{"formula": "polar Pca2_1 Hf0.5Zr0.5O2(001) slab between the (110) faces of two tungsten electrodes shorted together", "case": "8 cation planes thick, ordered alloy, bcc W strained to fit the film, abrupt single-domain model, polarization counted from cubic fluorite, with Mo in place of the metal of the electrode's first plane at its top interface, polarized toward the top interface, at the interface that the polarization points toward", "xc": "r2SCAN+rVV10", "remark": "not checked against measurements; the film reconstructed here", "areal density of contacts from the film's O to the electrode's Mo [per nm²]": 11.4, "shortest length of contacts from the film's O to the electrode's Mo [Å]": 2.13, "mean length of contacts from the film's O to the electrode's Mo [Å]": 2.18, "areal density of contacts from the film's Zr to the electrode's Mo [per nm²]": 15.1, "shortest length of contacts from the film's Zr to the electrode's Mo [Å]": 2.76, "mean length of contacts from the film's Zr to the electrode's Mo [Å]": 3.24}